Computed values

HSE06+D3(BJ) gives a P substitutional on Te (site 6 of 7) in trigonal SeTe7TiZr3 (#156) (1/21 substitution) a mean density of states in a window of roughly ±0.4 eV centred on EF of 0.220 states/eV per atom. HSE06 predicts that tetragonal HfNNb (#129) has a mean density of states in a window of roughly ±0.4 eV centred on EF of 0.357 states/eV per atom. AM05 predicts that a Sb substitutional on Zr in AlB2-type B2Zr (#191) (12.5% Sb-doped) has a mean density of states in a window of roughly ±0.4 eV centred on EF of 0.162 states/eV per atom. N12 predicts that tetragonal AlNi3Si4Y2 (#115) has a mean density of states in a window of roughly ±0.4 eV centred on EF of 0.329 states/eV per atom. HSE06 gives a neutral Pt antisite on the Zn site in monoclinic Pt7Sr3Zn2 (#12) (48-atom supercell) a mean density of states in a window of roughly ±0.4 eV centred on EF of 0.364 states/eV per atom. PBEsol predicts that an O substitutional on N (site 3 of 5) in triclinic C2Hf3N5Nb4 (#1) (1/10 substitution) has a mean density of states in a window of roughly ±0.4 eV centred on EF of 0.315 states/eV per atom. HSE06 predicts that Cd substituting for Mg in Mg2LaZn3 (P6/mmm) (1 in 12) has a mean density of states in a window of roughly ±0.4 eV centred on EF of 0.351 states/eV per atom. r2SCAN+SOC predicts that a Mo substitutional on Zr in rhombohedral LaN2Zr (#166) (1/7 substitution) has a mean density of states in a window of roughly ±0.4 eV centred on EF of 0.277 states/eV per atom. r2SCAN+rVV10 predicts that a neutral Y vacancy (14-fold site) in Y3Si (Pnma) (32-atom cell) has a mean density of states in a window of roughly ±0.4 eV centred on EF of 1.141 states/eV per atom. HSE06 predicts that a Pt substitutional on Ir in tetragonal IrNi2 (#139) (20% Pt-doped) has a mean density of states in a window of roughly ±0.4 eV centred on EF of 0.340 states/eV per atom and a degree of spin polarisation around EF of -23.62 %. r2SCAN-L predicts that tetragonal AgGa6La (#123) has a mean density of states in a window of roughly ±0.4 eV centred on EF of 0.273 states/eV per atom. r²SCAN predicts that a Pb substitutional on Pd in cubic InPd3 (#221) (1/24 substitution) has a mean density of states in a window of roughly ±0.4 eV centred on EF of 0.471 states/eV per atom.